Calculated properties

Task: estimate the HSE03 result for neutral antisite B on the P sublattice (B_P) in AlBNP in #156 (36-atom supercell, -1% in-plane biaxial strain, (0001)-oriented in the ordered crystal's frame) (remark: doubtful).
Answer: net spin moment of the cell 0.500 μB and largest spin moment on one atom 0.091 μB

Task: estimate the GGA-PBE result for the (11-20) surface plane of magnesium cadmium sulfide (MgCdS2) in #166 (3.8 Å thin film).
Answer: surface energy 0.47 J/m²